First-principles data

crystal; symmetry; method; V/N [A^3/atom]
AlBaLaO₆Ti; R3, #146; r²SCAN; 12
CuNa₂O₈V₂; P2₁, #4; r2SCAN+U; 13